LiBePO4 (space group Pna21); r²SCAN+rVV10; lowest optical phonon frequency at Γ 121 cm⁻¹; highest zone-centre phonon wavenumber with the longitudinal-optical (LO) correction 1207 cm⁻¹